First-principles data

Compound; Functional; Transition-state Si–I bond length for the bond being broken [Å]; Magnitude of the imaginary frequency at the transition state in the rigid-slab approximation [cm⁻¹]; q_ads(TS), net Bader charge [e]; Zero-point energy contribution to the forward activation barrier [eV]
SiF2I(ads) → SiF2(ads) + I(ads) on NiSi(111) with mixed Ni/Si termination; rev-vdW-DF2; 3.13; 26; -0.22; -0.01
dissociation of SiI2OC(CH3)(CHC(CH3)(O))* into SiIOC(CH3)(CHC(CH3)(O))* and I* on Si-terminated PtSi(011) (lattice parameters b < a < c); rev-vdW-DF2; 3.01; 41; -1.23; -0.02